{"formula": "Zn2In(BO3)Cl2", "sg": "R3", "xc": "r2SCAN", "density [g/cm³]": 3.16, "energy above competing phases [meV/atom]": 17, "cohesive energy [eV/atom]": 4.24}
{"formula": "Ni3CdSnS2", "sg": "R-3m", "xc": "r2SCAN", "density [g/cm³]": 7.00, "energy above competing phases [meV/atom]": 34, "cohesive energy [eV/atom]": 3.89, "states at Fermi level [per eV per atom]": 0.41}
{"formula": "wolframite-type nickel molybdate", "sg": "P2/c", "xc": "r²SCAN+U", "density [g/cm³]": 5.69, "energy above competing phases [meV/atom]": -65}
{"formula": "CsNaP2", "sg": "P212121", "xc": "r²SCAN+rVV10", "density [g/cm³]": 3.17, "energy above competing phases [meV/atom]": 66, "cohesive energy [eV/atom]": 2.75}
{"formula": "Nb2BeB2", "sg": "P4/mbm", "xc": "r2SCAN", "density [g/cm³]": 6.55, "cohesive energy [eV/atom]": 6.35, "states at Fermi level [per eV per atom]": 0.404}
{"formula": "NaTlPtS2", "sg": "Cmc21", "xc": "PBE", "density [g/cm³]": 6.94, "energy above competing phases [meV/atom]": 29, "cohesive energy [eV/atom]": 3.56}
{"formula": "ZrSnO3", "sg": "R3m", "xc": "r²SCAN+rVV10", "density [g/cm³]": 5.90, "cohesive energy [eV/atom]": 6.28}
{"formula": "ordered LiGa0.5Al0.5O2", "sg": "Pc", "xc": "r²SCAN+rVV10", "density [g/cm³]": 3.53, "energy above competing phases [meV/atom]": 14, "cohesive energy [eV/atom]": 5.30}
{"formula": "Cs2Hg3PbBi4", "sg": "P4mm", "xc": "r²SCAN+rVV10", "density [g/cm³]": 9.17, "energy above competing phases [meV/atom]": 38, "cohesive energy [eV/atom]": 1.92, "states at Fermi level [per eV per atom]": 0.33}
{"formula": "Sr2PdTiO6", "sg": "R-3", "xc": "r2SCAN", "density [g/cm³]": 5.63, "energy above competing phases [meV/atom]": 8, "cohesive energy [eV/atom]": 5.47}
{"formula": "Zr2Nb2MoAl", "sg": "Ama2", "xc": "PBEsol", "density [g/cm³]": 7.36, "states at Fermi level [per eV per atom]": 1.12}
{"formula": "PtZnGe", "sg": "Pnma", "xc": "r2SCAN", "density [g/cm³]": 11.61, "cohesive energy [eV/atom]": 4.02, "states at Fermi level [per eV per atom]": 0.239}
{"formula": "PbGeF6", "sg": "R-3m", "xc": "r2SCAN", "density [g/cm³]": 6.40, "energy above competing phases [meV/atom]": -77, "cohesive energy [eV/atom]": 4.18}
{"formula": "P2Se2S", "sg": "C2", "xc": "r²SCAN+rVV10", "density [g/cm³]": 3.40, "energy above competing phases [meV/atom]": 12, "cohesive energy [eV/atom]": 3.22}
{"formula": "RbSnF3", "sg": "Pmmn", "xc": "r2SCAN", "density [g/cm³]": 3.99, "energy above competing phases [meV/atom]": 2, "cohesive energy [eV/atom]": 4.03}
{"formula": "InPS4", "sg": "I-4", "xc": "r2SCAN", "density [g/cm³]": 3.04, "energy above competing phases [meV/atom]": -7, "cohesive energy [eV/atom]": 3.43, "measured": "density = 3.177 g/cm³ (tetragonal, calculated from X-ray cell)"}
{"formula": "TiNb2O7", "sg": "C2/m", "xc": "r2SCAN", "density [g/cm³]": 4.29, "cohesive energy [eV/atom]": 6.74, "measured": "density = 4.34 g/cm³ (monoclinic)"}
{"formula": "CsZnPS4", "sg": "P4/n", "xc": "r²SCAN+rVV10", "density [g/cm³]": 3.10, "energy above competing phases [meV/atom]": 31, "cohesive energy [eV/atom]": 3.47}
{"formula": "1T-zirconium ditelluride", "xc": "r²SCAN+rVV10", "density [g/cm³]": 6.20, "energy above competing phases [meV/atom]": -72, "cohesive energy [eV/atom]": 4.72, "states at Fermi level [per eV per atom]": 0.20, "measured": "density = 6.38 g/cm³, cohesive energy = 4.58 eV per atom (heats of formation)"}
{"formula": "BaHg2Tl2", "sg": "I4/mmm", "xc": "r2SCAN", "density [g/cm³]": 10.14, "energy above competing phases [meV/atom]": 11, "cohesive energy [eV/atom]": 1.81, "states at Fermi level [per eV per atom]": 0.52}
{"formula": "KLaTe2", "sg": "R-3m", "xc": "r2SCAN", "density [g/cm³]": 4.58, "energy above competing phases [meV/atom]": -110, "cohesive energy [eV/atom]": 4.10}
{"formula": "inverse perovskite lithium barium fluoride", "xc": "r2SCAN", "density [g/cm³]": 5.29, "energy above competing phases [meV/atom]": -18, "cohesive energy [eV/atom]": 5.05, "measured": "density = 5.2 g/cm³"}
{"formula": "YbCdPb", "sg": "P-6m2", "xc": "BEEF-vdW", "density [g/cm³]": 9.34, "states at Fermi level [per eV per atom]": 0.65}
{"formula": "LiMnP", "sg": "R-3m", "xc": "r2SCAN", "density [g/cm³]": 3.14, "energy above competing phases [meV/atom]": 25, "cohesive energy [eV/atom]": 3.47, "measured": "LiMnP (LiMnP type, P4/nmm): density = 3.05 g/cm³ (measured density)"}